Computed values

At the r²SCAN+rVV10 level, polar orthorhombic (Pca21) Hf0.5Zr0.5O2 with Sc on 3.12% of the cation sites and H on 1.56% of the anion sites (stress-free, one quasi-random Zr16Hf15ScO63H cell) shows a calculated density of 8.048 g/cm³ and an effective polar phonon frequency of 314 1/cm. According to rev-vdW-DF2, solid Gd(C13H23)3 (C13H23 has SMILES C=C(C=C([CH2-])C(C)(C)C)C(C)(C)C) (molecular crystal, space group P-1, 2 formula units per primitive cell, hypothetical packing copied from the Nd analogue) has a crystal density of 1.266 g/cm³. At the GGA-PBEsol level, randomly distributed substitutional Ar on Al sites in cubic Al in Fm-3m (N_defects/N_sites = 2.9/100) (remark: many defects may have changed form on relaxing) shows a theoretical density of 2.71 g/cm³ and a ΔV/V_0 vs. the defect-free crystal with equal site count (uncertainty ≥ 0.5 percentage points) of 3.4 %. At the r²SCAN+rVV10 level, polar orthorhombic (Pca21) HfO2 with Eu on 18.8% of the cation sites and compensating vacancies on 4.69% of the O sites (stress-free, one quasi-random Hf26Eu6O61 cell) (remark: the polar phase is strongly distorted; a more distorted form of the stress-free polar phase is lower) shows a calculated density of 9.798 g/cm³ and an effective polar phonon frequency of 262 1/cm.